Simulation summary

ωB97M-V//ωB97X-D3(BJ) predicts that gaseous Ni(CH3O)(acac) (acac: acetylacetonate) (remark: the singlet is spin-contaminated, so the true gap may be twice this) has a S–T gap (E<sub>singlet</sub> − E<sub>triplet</sub>) of 37.1 kJ mol⁻¹.

PBE0-D3(BJ)//ωB97X-D3(BJ) gives gaseous Ni(N(CH3)2)Cp (remark: the singlet is spin-contaminated, so the true gap may be twice this) a S–T gap (E<sub>singlet</sub> − E<sub>triplet</sub>) of 34.5 kJ mol⁻¹.

PBE0-D3(BJ)//ωB97X-D3(BJ) gives gaseous Ni(NH2NH)(tmeda)Cl (tmeda: tetramethylethylenediamine) (remark: a ground state's spin is unsure) a S–T gap (E<sub>singlet</sub> − E<sub>triplet</sub>) of 7.8 kJ mol⁻¹.

ωB97M-V//PBE0-D3(BJ) gives gaseous PdCp2 (remark: a ground state's spin is unsure) a singlet–triplet splitting, E<sub>S</sub> − E<sub>T</sub> of 7.7 kJ mol⁻¹.